DFT results

Task: estimate the HSE result for the (100) surface of tetragonal AlB2P2As (#119) (3.4 Å thick film).
Answer: calculated band gap 1.94 eV

Q: What does GGA-PBEsol give for Ca replacing Ti in B11 TiAu (1/16 substitution)?
A: The substitution energy is 1.61 eV.